First-principles data

We ran detailed balance with unit sticking on r2SCAN+rVV10//rev-vdW-DF2 on CHCCCH* on Mo(321) (remark: the same calculation in rev-vdW-DF2 missed its lab check on binding energies) and found that its base-10 logarithm of the desorption rate constant in s⁻¹ at 200 °C is -47.6, its base-10 logarithm of the desorption rate constant in s⁻¹ at 300 °C is -36.1 and its base-10 logarithm of the desorption rate constant in s⁻¹ at 400 °C is -28.1.
When BH$_{2}$OC(CH$_{3}$)(CHC(CH$_{3}$)(O))/Ru(10$\bar{1}$1) is calculated with detailed balance with unit sticking on rev-vdW-DF2 (remark: this method missed its lab check on binding energies; some starts fell apart, so it may be short-lived), the base-10 logarithm of the desorption rate constant in s⁻¹ at 200 °C is -13.1, the base-10 logarithm of the desorption rate constant in s⁻¹ at 300 °C is -7.5 and the base-10 logarithm of the desorption rate constant in s⁻¹ at 400 °C is -3.6.
When adsorbed SiBr$_{2}$ on Si-terminated tetragonal MoSi$_{2}$(112) is calculated with detailed balance with unit sticking on optB88-vdW//rev-vdW-DF2 (remark: the same calculation in rev-vdW-DF2 missed its lab check on binding energies), the base-10 logarithm of the desorption rate constant in s⁻¹ at 200 °C is -5.2, the base-10 logarithm of the desorption rate constant in s⁻¹ at 300 °C is -1.3 and the base-10 logarithm of the desorption rate constant in s⁻¹ at 400 °C is 1.4.
We ran detailed balance with unit sticking on rev-vdW-DF2 on adsorbed cyclo-C(CH$_{3}$)CH$_{2}$CH$_{2}$CH$_{2}$CH on the (111) surface of iridium (remark: this method missed its lab check on binding energies) and found that its base-10 logarithm of the desorption rate constant in s⁻¹ at 200 °C is 3.5, its base-10 logarithm of the desorption rate constant in s⁻¹ at 300 °C is 6.2 and its base-10 logarithm of the desorption rate constant in s⁻¹ at 400 °C is 8.0.
When CpH adsorbed on Rh(111) is calculated with detailed balance with unit sticking on optB88-vdW//rev-vdW-DF2 (remark: the same calculation in rev-vdW-DF2 missed its lab check on binding energies), the base-10 logarithm of the desorption rate constant in s⁻¹ at 200 °C is -4.9, the base-10 logarithm of the desorption rate constant in s⁻¹ at 300 °C is -1.0 and the base-10 logarithm of the desorption rate constant in s⁻¹ at 400 °C is 1.8.
When the Al-terminated γ-TiAl(110) surface with adsorbed Al(N(CH$_{3}$)$_{2}$)Br$_{2}$ is calculated with detailed balance with unit sticking on optB88-vdW//rev-vdW-DF2 (remark: the same calculation in rev-vdW-DF2 missed its lab check on binding energies), the base-10 logarithm of the desorption rate constant in s⁻¹ at 200 °C is -7.8, the base-10 logarithm of the desorption rate constant in s⁻¹ at 300 °C is -3.3 and the base-10 logarithm of the desorption rate constant in s⁻¹ at 400 °C is -0.1.